Simulation summary

Mo(CH₃NCH₂)* → Mo* + CH₃NCH₂* on the Si-terminated (110) surface of Mo₅Si₃ by r2SCAN+rVV10//rev-vdW-DF2 (remark: this method puts whole depositions too far uphill) -> reaction energy (each species adsorbed separately) -0.03 eV